Relaxed structures from a DFT study of an O vacancy near the interface of orthorhombic Hf0.5Zr0.5O2(100) on amorphous SiO2

They can include metastable forms and reference structures, such as a clean host or a free molecule. Learned potentials proposed many of the starting structures, and made any amorphous part.

A reaction's end (H2Hf25O173Si37Zr25, charge +2), relaxed in r2SCAN:
262
Lattice="11.3069 0 0 0.0483 11.343 0 0 0 25.8547" pbc="T T T"
O 11.171 10.304 0.016
O 6.737 1.096 0.136
O 2.864 6.021 0.154
O 4.941 7.668 0.198
O 7.26 8.856 0.229
O 9.307 1.928 0.307
O 0.329 6.794 0.297
O 2.438 10.926 0.344
O 4.866 4.127 0.394
Zr 2.428 1.86 0.926
Zr 9.112 4.149 0.93
Hf 1.082 4.985 0.898
Hf 3.55 9.294 0.981
Zr 11.291 8.63 1.15
Zr 6.829 10.713 1.227
Hf 5.92 2.798 1.341
Zr 4.645 5.86 1.262
Hf 10.47 0.635 1.413
Hf 8.232 7.423 1.37
O 8.796 10.76 1.725
O 4.26 1.614 1.756
O 10.919 3.723 1.819
O 6.594 6.219 1.84
O 1.86 8.472 1.856
O 0.939 1.12 2.439
O 2.04 3.442 2.433
O 7.694 3.352 2.424
O 5.323 10.119 2.37
O 9.915 7.955 2.531
O 8.901 5.639 2.57
O 4.167 7.954 2.626
O 6.499 1.048 2.73
O 3.237 5.619 2.665
O 11.047 10.257 2.666
O 0.716 6.158 2.925
O 5.298 4.039 3.005
O 7.487 8.699 2.95
O 3.014 10.767 3.024
O 9.795 1.644 3.105
Zr 4.602 0.538 3.58
Zr 0.274 2.887 3.587
Zr 7.058 5.147 3.624
Zr 2.428 7.359 3.573
Zr 9.266 9.732 3.679
Hf 5.649 8.626 3.921
Hf 1.262 10.917 3.948
Hf 7.955 1.85 3.993
Hf 3.44 4.107 4.001
Hf 10.315 6.334 3.977
O 3.504 2.016 4.451
O 10.342 4.277 4.504
O 5.817 6.565 4.456
O 1.262 8.825 4.491
O 8.109 11.139 4.523
O 0.52 1.314 5.002
O 9.587 8.124 5.033
O 5.076 10.372 5.005
O 7.308 3.596 5.058
O 2.762 5.852 5.122
O 1.69 3.593 5.238
O 8.469 5.873 5.197
O 10.715 10.413 5.246
O 6.193 1.337 5.337
O 3.946 8.125 5.25
O 4.695 4.288 5.724
O 0.188 6.551 5.717
O 6.974 8.851 5.657
O 2.475 11.114 5.719
O 9.179 2.065 5.756
Zr 0.095 8.656 6.225
Zr 2.326 1.834 6.255
Zr 9.123 4.133 6.256
Zr 4.578 6.384 6.251
Zr 6.858 10.92 6.257
Hf 10.376 0.667 6.542
Hf 8.147 7.473 6.547
Hf 5.878 2.916 6.647
Hf 1.388 5.18 6.641
Hf 3.662 9.714 6.579
O 6.444 6.287 7.096
O 4.149 1.79 7.191
O 10.974 4.012 7.16
O 1.929 8.622 7.154
O 8.681 10.897 7.18
O 0.813 1.176 7.549
O 9.902 8.009 7.634
O 5.399 10.277 7.633
O 7.646 3.474 7.716
O 3.161 5.701 7.704
O 8.811 5.738 7.811
O 11.044 10.253 7.786
O 4.282 8.023 7.865
O 6.537 1.198 8
O 2.024 3.436 7.967
O 7.53 8.613 8.321
O 9.802 1.77 8.449
O 0.774 6.329 8.355
O 3.073 10.88 8.398
O 5.258 4.003 8.458
Zr 9.231 9.788 8.85
Zr 4.732 0.692 8.946
Zr 0.185 2.95 8.909
Zr 6.965 5.294 8.854
Zr 2.524 7.489 8.886
Hf 1.196 10.865 9.045
Hf 10.222 6.483 9.152
Hf 7.975 1.957 9.306
Hf 3.441 4.103 9.343
Hf 5.707 8.755 9.254
O 5.693 6.633 9.689
O 1.289 8.884 9.702
O 10.31 4.403 9.797
O 0.83 1.278 10.024
O 8.316 11.311 10.024
O 3.58 2.048 10.053
O 9.635 8.233 10.23
O 5.204 10.513 10.21
O 2.775 5.877 10.281
O 10.767 10.485 10.348
O 7.319 3.754 10.373
O 8.412 6.051 10.373
O 3.924 8.267 10.581
O 6.218 1.478 10.655
O 1.594 3.642 10.668
O 7.012 9.008 10.931
O 11.31 6.596 11.022
O 9.101 2.245 11.172
O 4.673 4.294 11.188
Zr 2.134 1.663 11.479
Zr 9.074 4.369 11.474
Zr 4.495 6.486 11.452
Zr 0.138 8.741 11.454
O 2.46 11.035 11.468
Hf 9.854 0.394 11.674
Zr 6.703 10.963 11.683
Hf 8.268 7.641 11.811
Hf 6.095 3.097 11.914
Hf 1.241 5.342 11.861
O 6.418 6.475 12.172
O 1.818 8.221 12.297
O 0.133 1.49 12.471
O 10.826 4.037 12.52
Hf 3.357 9.468 12.462
O 8.392 11.056 12.652
O 3.087 5.799 12.859
O 9.903 8.228 12.873
O 8.85 5.925 12.97
O 10.971 10.356 12.967
O 4.928 10.883 13.049
O 7.532 3.937 13.16
O 4.67 7.864 13.223
O 6.32 1.523 13.258
Si 0.073 2.805 13.38
O 1.713 3.077 13.352
O 3.888 2.113 13.477
H 4.924 4.376 13.546
O 7.299 8.453 13.491
Si 6.173 7.352 13.585
O 0.883 5.686 13.839
Si 5.01 0.899 13.945
H 5.435 4.112 14.02
Si 7.906 5.253 14.122
Si 10.368 9.278 14.05
O 2.745 9.714 14.319
Si 2.373 5.923 14.364
Si 2.885 3.046 14.494
O 6.601 6.149 14.625
O 10.837 2.512 14.82
O 0.33 8.609 14.788
O 3.034 4.556 15.027
O 9.244 9.6 15.161
O 2.552 7.236 15.276
Si 1.875 8.743 15.267
O 8.748 4.969 15.455
O 4.883 0.775 15.552
O 2.694 2.09 15.758
O 0.295 0.184 15.982
Si 10.93 1.637 16.197
O 9.499 7.334 16.432
O 9.394 1.432 16.631
Si 4.067 1.769 16.588
O 4.887 3.182 16.651
Si 9.412 5.753 16.731
Si 9.199 8.92 16.654
O 1.738 9.398 16.755
O 10.805 4.992 17.051
Si 0.537 10.407 17.176
O 0.423 2.565 17.252
O 7.394 3.019 17.256
O 7.767 9.121 17.43
O 10.436 9.619 17.447
Si 5.986 3.59 17.792
Si 8.588 2.119 17.855
O 3.736 1.263 18.069
Si 11.015 3.756 18.099
O 8.602 5.536 18.09
O 6.073 5.164 18.157
O 0.902 11.274 18.491
O 9.638 3.073 18.65
O 7.962 0.94 18.744
Si 7.082 8.892 18.921
Si 7.33 5.789 19.023
O 5.579 2.763 19.113
O 5.472 9.049 19.21
O 0.605 4.249 19.324
O 7.327 7.357 19.32
Si 4.338 1.808 19.499
O 1.202 6.852 19.657
O 7.835 9.914 19.918
Si 8.441 0.041 20
Si 0.32 10.932 19.967
O 10.079 11.297 20.021
O 0.525 9.349 20.091
O 4.899 0.547 20.296
Si 1.1 5.382 20.342
O 7.466 5.005 20.422
O 3.066 8.649 20.351
O 3.319 2.605 20.479
Si 1.522 8.184 20.538
Si 4.664 8.735 20.609
O 2.576 5.052 20.877
O 1.017 0.423 21.114
O 5.039 4.421 21.18
O 7.995 0.803 21.326
O 5.19 7.38 21.332
Si 3.55 3.919 21.439
Si 6.553 4.573 21.686
O 0.146 5.475 21.653
Si 4.732 0.084 21.844
O 4.987 9.842 21.752
O 1.091 7.884 22.075
O 7.099 3.166 22.233
O 3.281 0.416 22.401
Si 1.705 0.654 22.542
Si 7.243 1.587 22.479
O 5.816 0.872 22.747
O 6.504 5.717 22.84
Si 0.444 6.582 22.807
Si 5.473 6.973 22.878
O 3.379 3.716 23.044
O 1.41 2.14 23.121
O 4.089 6.655 23.644
O 10.395 6.777 23.658
O 6.192 8.175 23.725
O 1.213 10.933 23.652
O 8.178 1.444 23.798
O 1.598 6.167 23.853
Si 2.507 2.863 24.111
Si 2.814 6.926 24.631
O 3.31 1.749 24.951
O 2.645 8.462 25.123
Si 10.181 6.464 25.243
Si 5.889 8.678 25.209
Si 1.128 11.124 25.235
Si 7.944 1.939 25.284
O 1.863 3.593 25.468
O 10.675 4.81 25.498
O 7.434 3.437 25.64
O 5.211 10.108 25.578
O 0.591 1.25 25.768
O 8.635 5.924 25.802
O 9.68 8.014 25.829

A reaction's end (H2Hf25O173Si37Zr25, charge +2), relaxed in HSE06:
262
Lattice="11.3069 0 0 0.0483 11.343 0 0 0 25.8547" pbc="T T T"
O 9.684 7.962 0.01
O 2.873 5.986 0.137
O 11.19 10.248 0.056
O 6.751 1.043 0.196
O 4.954 7.637 0.21
O 7.267 8.826 0.247
O 9.312 1.875 0.287
O 0.341 6.761 0.309
O 4.89 4.103 0.437
O 2.446 10.905 0.363
Zr 2.418 1.815 0.943
Zr 9.12 4.099 0.945
Hf 1.09 4.958 0.941
Hf 3.551 9.267 1.014
Zr 11.292 8.574 1.181
Zr 4.643 5.836 1.266
Zr 6.837 10.658 1.275
Hf 10.461 0.589 1.434
Hf 5.92 2.755 1.378
Hf 8.227 7.371 1.387
O 4.245 1.584 1.787
O 8.795 10.73 1.761
O 10.917 3.695 1.851
O 6.582 6.184 1.879
O 1.857 8.44 1.885
O 7.699 3.303 2.449
O 5.317 10.071 2.397
O 0.931 1.073 2.463
O 2.03 3.382 2.466
O 9.909 7.907 2.549
O 8.893 5.589 2.584
O 4.16 7.897 2.635
O 3.229 5.565 2.654
O 11.035 10.208 2.692
O 6.478 1.001 2.781
O 0.723 6.133 2.933
O 7.491 8.685 2.941
O 5.311 3.994 3.04
O 3.01 10.729 3.032
O 9.801 1.611 3.119
Zr 4.579 0.477 3.589
Zr 0.268 2.829 3.607
Zr 7.065 5.084 3.64
Zr 2.429 7.308 3.584
Zr 9.271 9.675 3.696
Hf 5.652 8.569 3.927
Hf 7.959 1.794 4.032
Hf 3.449 4.054 4.009
Hf 10.317 6.278 3.995
Hf 1.254 10.869 3.971
O 3.541 1.97 4.487
O 10.372 4.234 4.536
O 5.84 6.512 4.48
O 1.282 8.783 4.509
O 8.14 11.085 4.548
O 0.535 1.267 5.035
O 9.603 8.074 5.04
O 5.09 10.325 5.013
O 7.319 3.542 5.081
O 2.784 5.799 5.119
O 8.488 5.804 5.203
O 3.965 8.067 5.248
O 1.709 3.533 5.251
O 10.732 10.363 5.281
O 6.266 1.264 5.428
O 7.001 8.803 5.623
O 4.706 4.238 5.749
O 0.211 6.52 5.714
O 2.493 11.082 5.719
O 9.212 2.025 5.77
Zr 4.599 6.323 6.248
Zr 0.109 8.613 6.242
Zr 2.346 1.784 6.268
Zr 9.129 4.069 6.278
Zr 6.892 10.822 6.263
Hf 8.166 7.411 6.543
Hf 10.394 0.623 6.591
Hf 1.395 5.13 6.636
Hf 3.669 9.665 6.569
Hf 5.876 2.851 6.694
O 6.451 6.246 7.116
O 1.945 8.567 7.142
O 4.153 1.73 7.213
O 10.972 3.997 7.189
O 8.688 10.883 7.22
O 0.841 1.145 7.599
O 9.925 7.959 7.623
O 5.413 10.23 7.635
O 7.651 3.425 7.748
O 3.172 5.665 7.709
O 8.811 5.691 7.813
O 4.298 7.974 7.84
O 11.056 10.225 7.838
O 2.019 3.412 7.968
O 6.492 1.185 8.14
O 7.554 8.592 8.226
O 0.81 6.297 8.341
O 3.088 10.813 8.384
O 9.8 1.77 8.466
O 5.274 3.993 8.471
Zr 0.197 2.897 8.933
Zr 6.967 5.23 8.859
Zr 2.536 7.468 8.865
Zr 9.241 9.735 8.864
Zr 4.709 0.588 8.98
Hf 10.266 6.416 9.125
Hf 1.225 10.874 9.126
Hf 5.738 8.689 9.201
Hf 3.439 4.104 9.317
Hf 7.971 1.9 9.386
O 5.713 6.591 9.692
O 1.313 8.849 9.695
O 10.349 4.378 9.831
O 3.639 2.053 9.97
O 8.414 11.287 10.042
O 0.74 1.27 10.114
O 9.698 8.151 10.193
O 2.788 5.879 10.301
O 5.287 10.422 10.25
O 7.287 3.696 10.442
O 8.444 5.977 10.359
O 10.793 10.41 10.38
O 3.946 8.234 10.52
O 1.677 3.602 10.663
O 7.246 8.959 10.711
O 6.327 1.363 10.903
O 0.072 6.589 10.989
O 9.219 2.284 11.18
O 4.655 4.331 11.218
O 2.51 11.06 11.2
Zr 0.173 8.692 11.439
Zr 2.285 1.715 11.497
Zr 9.101 4.317 11.468
Zr 4.488 6.485 11.466
Hf 10.045 0.47 11.667
Hf 8.35 7.57 11.733
Zr 6.902 10.71 11.711
Hf 1.298 5.347 11.884
Hf 5.951 3.035 11.951
O 6.436 6.63 12.127
O 1.884 8.354 12.279
Hf 3.419 9.579 12.294
O 10.897 4.084 12.517
O 0.371 1.562 12.581
O 8.479 11.326 12.655
O 3.995 1.734 12.823
O 9.906 8.248 12.869
O 10.951 10.402 12.939
O 3.086 5.904 12.951
O 8.798 5.872 12.951
O 4.659 7.993 13.13
O 5.179 10.766 13.055
O 7.223 4.035 13.243
O 7.244 8.751 13.22
Si 0.262 2.93 13.411
O 1.857 3.427 13.389
Si 6.181 7.588 13.47
O 6.281 1.657 13.687
O 0.792 6.101 13.701
Si 4.853 0.8 13.858
Si 10.338 9.347 14.021
H 4.288 3.788 14.102
Si 7.761 5.345 14.107
O 2.715 10.091 14.108
H 6.951 1.754 14.369
Si 2.231 6.334 14.351
O 6.623 6.463 14.572
Si 2.936 3.724 14.656
O 10.902 2.688 14.808
O 0.344 8.843 14.789
O 2.604 7.675 15.13
Si 1.904 9.143 15.136
O 9.185 9.609 15.121
O 4.563 0.796 15.447
O 2.582 5.109 15.369
O 8.585 5.054 15.454
O 2.668 2.468 15.626
O 0.218 0.336 15.962
Si 10.911 1.804 16.168
O 9.478 7.379 16.43
O 9.351 1.641 16.544
Si 3.93 1.915 16.479
O 4.899 3.226 16.596
Si 9.194 8.964 16.635
Si 9.322 5.801 16.713
O 1.804 9.733 16.651
O 10.706 5.029 17.021
Si 0.502 10.565 17.144
O 0.403 2.658 17.273
O 7.348 3.06 17.31
O 7.772 9.17 17.429
O 10.451 9.684 17.374
Si 5.925 3.62 17.801
Si 8.584 2.195 17.857
O 3.559 1.422 17.96
Si 10.977 3.84 18.104
O 8.528 5.583 18.078
O 6.005 5.191 18.177
O 0.744 0.051 18.497
O 8.037 0.943 18.691
O 9.62 3.134 18.676
Si 7.049 8.93 18.902
Si 7.267 5.83 19.022
O 5.465 2.769 19.082
O 5.435 9.063 19.174
O 0.578 4.34 19.308
O 7.292 7.399 19.307
Si 4.181 1.854 19.42
O 1.225 6.895 19.663
O 7.756 9.971 19.909
Si 8.416 0.069 19.996
O 0.563 9.387 20.014
Si 0.284 10.958 19.975
O 10.035 11.233 20.105
O 4.677 0.537 20.17
Si 1.103 5.433 20.349
O 7.405 5.05 20.418
O 3.06 8.684 20.396
O 3.23 2.648 20.464
Si 1.515 8.226 20.543
Si 4.661 8.776 20.597
O 2.572 5.087 20.891
O 0.965 0.424 21.146
O 5.02 4.373 21.243
O 7.957 0.893 21.276
O 5.187 7.433 21.337
Si 3.507 3.925 21.459
Si 4.66 0.138 21.746
Si 6.535 4.607 21.706
O 0.141 5.521 21.65
O 5.021 9.912 21.697
O 1.01 7.947 22.062
O 7.16 3.241 22.269
O 3.235 0.4 22.396
Si 7.205 1.649 22.448
Si 1.663 0.631 22.57
O 5.729 1.011 22.58
O 6.488 5.765 22.837
Si 0.422 6.625 22.808
Si 5.461 7.019 22.879
O 3.299 3.703 23.053
O 1.364 2.104 23.172
O 4.086 6.683 23.643
O 10.383 6.75 23.685
O 6.174 8.214 23.733
O 1.2 10.897 23.68
O 8.069 1.399 23.798
O 1.599 6.228 23.829
Si 2.47 2.835 24.139
Si 2.817 6.928 24.642
O 3.292 1.733 24.971
O 2.658 8.452 25.161
Si 5.891 8.665 25.235
Si 7.928 1.888 25.299
Si 10.188 6.421 25.269
Si 1.13 11.08 25.263
O 1.847 3.554 25.511
O 10.681 4.778 25.537
O 5.22 10.085 25.635
O 7.436 3.384 25.676
O 0.589 1.201 25.799
O 8.643 5.872 25.828

A reaction's end (H2Hf25O173Si37Zr25, charge +2), relaxed in HSE06:
262
Lattice="11.3069 0 0 0.0483 11.343 0 0 0 25.8547" pbc="T T T"
O 9.686 7.987 0.032
O 11.213 10.257 0.044
O 6.767 1.056 0.134
O 2.879 6.005 0.164
O 4.953 7.647 0.228
O 9.325 1.875 0.263
O 0.339 6.774 0.334
O 7.265 8.836 0.262
O 4.91 4.129 0.412
O 2.462 10.928 0.38
Zr 2.429 1.827 0.945
Zr 9.123 4.112 0.934
Hf 1.092 4.965 0.935
Hf 3.565 9.296 1.057
Zr 11.301 8.595 1.193
Hf 5.933 2.769 1.342
Zr 4.652 5.841 1.283
Zr 6.844 10.694 1.255
Hf 10.471 0.596 1.421
Hf 8.233 7.391 1.407
O 8.799 10.732 1.749
O 4.26 1.602 1.778
O 10.918 3.704 1.84
O 6.587 6.201 1.883
O 1.863 8.457 1.903
O 7.7 3.321 2.42
O 5.345 10.087 2.404
O 0.938 1.085 2.456
O 2.029 3.4 2.453
O 8.894 5.602 2.589
O 9.923 7.921 2.566
O 6.499 1.018 2.728
O 3.237 5.58 2.671
O 4.164 7.918 2.658
O 11.039 10.224 2.686
O 0.725 6.134 2.946
O 5.309 4.01 3.017
O 7.504 8.668 2.979
O 3.031 10.738 3.03
O 9.804 1.623 3.099
Zr 4.614 0.502 3.593
Zr 0.269 2.838 3.599
Zr 7.06 5.103 3.637
Zr 2.429 7.313 3.598
Zr 9.274 9.686 3.706
Hf 5.66 8.581 3.948
Hf 7.965 1.806 4.002
Hf 3.443 4.06 4.01
Hf 10.315 6.289 4.002
Hf 1.269 10.871 3.964
O 3.519 1.971 4.469
O 10.362 4.234 4.528
O 5.838 6.522 4.489
O 1.278 8.787 4.516
O 8.119 11.099 4.531
O 0.528 1.27 5.026
O 5.079 10.334 5.019
O 7.319 3.547 5.056
O 2.768 5.804 5.133
O 9.592 8.084 5.056
O 8.481 5.816 5.214
O 6.204 1.287 5.33
O 1.701 3.535 5.252
O 3.961 8.07 5.264
O 10.729 10.365 5.263
O 4.702 4.253 5.73
O 0.196 6.518 5.726
O 6.984 8.817 5.67
O 2.479 11.077 5.72
O 9.191 2.016 5.755
Zr 0.099 8.616 6.245
Zr 2.322 1.777 6.264
Zr 9.127 4.072 6.269
Zr 4.574 6.333 6.259
Zr 6.868 10.872 6.259
Hf 10.389 0.617 6.578
Hf 5.87 2.861 6.641
Hf 8.144 7.42 6.561
Hf 3.655 9.662 6.589
Hf 1.375 5.125 6.652
O 6.428 6.248 7.12
O 1.936 8.542 7.148
O 4.143 1.745 7.188
O 10.96 3.977 7.184
O 8.689 10.837 7.184
O 0.833 1.139 7.603
O 9.907 7.957 7.639
O 5.405 10.223 7.631
O 7.627 3.432 7.711
O 3.158 5.648 7.721
O 8.791 5.685 7.817
O 11.065 10.212 7.812
O 4.276 7.973 7.873
O 6.531 1.141 7.968
O 1.998 3.399 7.987
O 7.534 8.552 8.329
O 9.792 1.748 8.418
O 0.778 6.273 8.356
O 3.07 10.821 8.373
O 5.249 3.95 8.468
Zr 9.251 9.721 8.848
Zr 4.737 0.609 8.914
Zr 0.179 2.876 8.941
Zr 6.941 5.242 8.853
Zr 2.51 7.434 8.874
Hf 1.218 10.837 9.14
Hf 10.219 6.413 9.15
Hf 7.965 1.898 9.285
Hf 3.429 4.048 9.337
Hf 5.71 8.683 9.259
O 5.666 6.561 9.714
O 1.263 8.797 9.683
O 10.31 4.349 9.822
O 3.55 1.973 9.979
O 8.35 11.271 9.987
O 0.649 1.221 10.133
O 9.62 8.148 10.228
O 5.199 10.45 10.202
O 2.755 5.824 10.32
O 10.738 10.366 10.342
O 7.296 3.693 10.37
O 8.392 5.98 10.365
O 6.227 1.411 10.599
O 3.914 8.193 10.569
O 1.594 3.551 10.703
O 7.027 8.966 10.932
O 11.322 6.539 10.996
O 9.133 2.224 11.136
O 4.615 4.236 11.218
O 2.361 10.906 11.196
Zr 9.027 4.309 11.445
Zr 0.124 8.653 11.434
Zr 2.229 1.591 11.486
Zr 4.456 6.42 11.491
Hf 9.92 0.386 11.621
Zr 6.73 10.914 11.663
Hf 8.246 7.572 11.81
Hf 6.034 3.01 11.887
Hf 1.276 5.315 11.86
O 6.381 6.433 12.158
O 1.823 8.187 12.279
Hf 3.349 9.461 12.323
O 10.763 4.038 12.565
O 8.417 11.125 12.601
O 0.154 1.451 12.677
O 8.776 5.84 12.949
O 9.889 8.178 12.876
O 10.941 10.32 12.899
O 3.564 1.41 12.983
O 3.057 5.763 13.007
O 5.073 10.579 13.031
O 6.117 1.439 13.177
O 7.424 3.867 13.17
O 4.632 7.811 13.188
Si 0.187 2.874 13.314
O 1.791 3.337 13.341
O 7.294 8.361 13.501
H 4.543 3.956 13.63
Si 6.126 7.306 13.569
O 0.74 5.935 13.726
Si 4.797 0.695 13.755
Si 10.319 9.289 14.002
H 5.061 3.742 14.133
Si 7.811 5.196 14.099
O 2.685 9.884 14.166
Si 2.18 6.152 14.376
O 6.501 6.076 14.6
O 0.295 8.751 14.807
O 0.239 2.86 15.002
Si 1.935 3.432 15.002
O 9.194 9.628 15.11
O 2.512 7.466 15.22
Si 1.856 8.964 15.184
O 4.718 0.812 15.381
O 2.38 4.877 15.436
O 8.699 4.995 15.431
O 2.655 2.239 15.701
O 0.282 0.342 16.024
Si 11.087 1.819 16.314
Si 4.062 1.869 16.43
O 9.496 1.865 16.417
O 9.482 7.373 16.408
O 4.912 3.255 16.545
Si 9.173 8.96 16.604
Si 9.361 5.795 16.694
O 1.756 9.603 16.687
O 10.755 5.023 17.037
O 7.38 3.087 17.237
Si 0.503 10.499 17.173
O 0.522 2.691 17.437
O 7.75 9.161 17.39
O 10.413 9.688 17.378
Si 5.956 3.651 17.738
Si 8.629 2.245 17.759
O 3.717 1.374 17.924
O 6.044 5.218 18.127
O 8.565 5.587 18.062
Si 10.985 3.887 18.183
O 0.748 0.014 18.509
O 8.173 0.916 18.525
O 9.625 3.145 18.67
Si 7.051 8.951 18.875
O 5.542 2.803 19.038
Si 7.294 5.853 18.996
O 5.442 9.076 19.178
O 7.315 7.422 19.284
Si 4.277 1.864 19.389
O 0.541 4.397 19.397
O 1.27 6.925 19.712
O 7.769 10.024 19.844
Si 8.438 0.118 19.917
Si 0.288 10.962 20.003
O 0.535 9.387 20.052
O 10.046 11.278 20.141
O 4.783 0.575 20.177
O 3.291 2.665 20.401
O 7.425 5.082 20.397
Si 1.125 5.477 20.416
O 3.066 8.76 20.414
Si 1.535 8.266 20.585
Si 4.673 8.811 20.608
O 2.589 5.081 20.916
O 0.999 0.429 21.149
O 7.913 1.007 21.133
O 5.049 4.391 21.214
O 5.171 7.459 21.348
Si 3.546 3.916 21.44
Si 4.715 0.171 21.749
Si 6.556 4.644 21.69
O 0.16 5.574 21.704
O 5.061 9.942 21.701
O 1.053 7.99 22.109
O 7.187 3.288 22.266
O 3.278 0.446 22.367
Si 7.243 1.693 22.404
Si 1.705 0.648 22.571
O 5.783 1.032 22.595
O 6.496 5.799 22.82
Si 0.442 6.678 22.858
Si 5.459 7.042 22.889
O 3.349 3.678 23.033
O 1.389 2.12 23.163
O 8.132 1.425 23.738
O 4.091 6.696 23.661
O 10.393 6.81 23.712
O 6.172 8.234 23.747
O 1.258 10.909 23.68
O 1.611 6.255 23.87
Si 2.498 2.846 24.135
Si 2.836 6.955 24.677
O 3.309 1.74 24.97
O 2.669 8.479 25.188
Si 7.955 1.899 25.251
Si 10.19 6.448 25.288
Si 5.889 8.675 25.254
Si 1.158 11.091 25.264
O 1.868 3.573 25.496
O 10.685 4.799 25.526
O 7.462 3.394 25.636
O 5.22 10.099 25.646
O 0.605 1.212 25.788
O 8.648 5.894 25.838
